Q: What does PBEsol give for ordered Al0.75In0.25P in P-43m, no. 215 ((001) plane strained biaxially by +1%)?
A: The ρ is 3.049 g/cc, the nearest-neighbor distance averaged over all atoms is 2.402 angstrom, the shortest Al–neighbor distance in the first coordination shell is 2.385 angstrom, the maximum distance from Al to its first-shell neighbors is 2.386 angstrom and the strain along the (001) plane normal is -1.076 %.